## NiGeTeO6 (P312, #149), temperature: 300, mass of: Ge, mass: 47.9
Boltzmann equation in r²SCAN+U, with Ge's mass set to 47.9 results
remark: without scattering by spins
b-axis κ_L at room temperature (r2SCAN+U, phonon BTE, one element's mass altered): 15.10 W/m-K
r²SCAN+U Boltzmann transport lattice thermal conductivity κ_lat along c at room temperature with one element assigned a different mass: 10.41 W/m-K

## MgMo2O4 (Fd-3m), temperature: 300, mass of: Mo, mass: 27.0
Boltzmann equation in r²SCAN+U, with Mo's mass set to 27 results
remark: without scattering by spins
b-axis κ_L at room temperature (r2SCAN+U, phonon BTE, one element's mass altered): 39.82 W/m-K
r²SCAN+U Boltzmann transport lattice thermal conductivity κ_lat along c at room temperature with one element assigned a different mass: 39.82 W/m-K

## hübnerite (manganese(II) tungstate), temperature: 300, mass of: W, mass: 55.0
Boltzmann equation in r²SCAN+U, with W's mass set to 55 results
remark: without scattering by spins
b-axis κ_L at room temperature (r2SCAN+U, phonon BTE, one element's mass altered): 4.03 W/m-K
r²SCAN+U Boltzmann transport lattice thermal conductivity κ_lat along c at room temperature with one element assigned a different mass: 9.04 W/m-K

## Fe(SeO3)F (P2_1/c, #14), temperature: 300, mass of: F, mass: 300.0
Boltzmann equation in r²SCAN+U, with F's mass set to 300 results
remark: without scattering by spins
b-axis κ_L at room temperature (r2SCAN+U, phonon BTE, one element's mass altered): 3.34 W/m-K
r²SCAN+U Boltzmann transport lattice thermal conductivity κ_lat along c at room temperature with one element assigned a different mass: 3.29 W/m-K

## WMoO4 (Cmmm, #65), temperature: 300, mass of: Mo, mass: 183.8
Boltzmann equation in r²SCAN+U, with Mo's mass set to 183.8 results
remark: without scattering by spins
b-axis κ_L at room temperature (r2SCAN+U, phonon BTE, one element's mass altered): 29.43 W/m-K
r²SCAN+U Boltzmann transport lattice thermal conductivity κ_lat along c at room temperature with one element assigned a different mass: 65.59 W/m-K

## MgNi4O8 (R-3m, #166), temperature: 300, mass of: Mg, mass: 137.0
Boltzmann equation in r²SCAN+U, with Mg's mass set to 137 results
remark: without scattering by spins
b-axis κ_L at room temperature (r2SCAN+U, phonon BTE, one element's mass altered): 24.93 W/m-K
r²SCAN+U Boltzmann transport lattice thermal conductivity κ_lat along c at room temperature with one element assigned a different mass: 8.16 W/m-K

## Li4Mn3O8 (R-3m, #166), temperature: 300, mass of: Li, mass: 1.5
Boltzmann equation in r²SCAN+U, with Li's mass set to 1.5 results
remark: without scattering by spins
b-axis κ_L at room temperature (r2SCAN+U, phonon BTE, one element's mass altered): 34.61 W/m-K
r²SCAN+U Boltzmann transport lattice thermal conductivity κ_lat along c at room temperature with one element assigned a different mass: 12.85 W/m-K

## NiWO4 (P2/c), temperature: 300, mass of: W, mass: 58.7
Boltzmann equation in r²SCAN+U, with W's mass set to 58.7 results
remark: without scattering by spins
b-axis κ_L at room temperature (r2SCAN+U, phonon BTE, one element's mass altered): 8.43 W/m-K
r²SCAN+U Boltzmann transport lattice thermal conductivity κ_lat along c at room temperature with one element assigned a different mass: 14.32 W/m-K